First-principles data

r2SCAN+rVV10 gives the reaction GaH(g) → GaH* (adsorption of a growth species) on clean GaN(000-1)-2×2 with Ga adatoms (1.05 nm² cell) (remark: not checked against measurements; a bond of the slab itself opens; includes a rearrangement of the surface) an adsorption energy (negative if bound) of -3.44 eV. r2SCAN+rVV10 gives HfI4 adsorbed on a full inhibitor layer of butanal (bound by butanal → C4H7O* + ½ H2; 4.0 per nm²) on bare W(110) slab (1.48 nm² cell) (remark: not checked against measurements) a molecular adsorption energy (negative if bound) of -0.40 eV. HSE06 on r2SCAN+rVV10 geometries predicts that a bilayer of GaSe-type In2SSe (Se-In-In-S from the bottom) on InSe in AbbA BaaB stacking (sites lettered from the bottom, anions in capitals, strained to a common lattice) (remark: not checked against measurements) has a valence band maximum relative to the vacuum above (at 0.19 of the way from Γ to K) of -6.430 eV, a share of the valence band maximum on layer 1 from the bottom of 50 %, a share of the valence band maximum on layer 2 from the bottom of 50 %, a conduction band minimum relative to the vacuum above (at Γ) of -4.476 eV, a share of the conduction band minimum on layer 1 from the bottom of 34 % and a share of the conduction band minimum on layer 2 from the bottom of 66 %. B2GP-PLYP-D3(BJ)//ωB97X-D3(BJ) gives the SnH$_2$⁺ (weakly bound adduct) + F⁻ channel in electron-impact dipolar dissociation of gas-phase SnH$_2$F (remark: not checked against measurements) a thermochemical threshold energy at 0 K of 8.10 eV.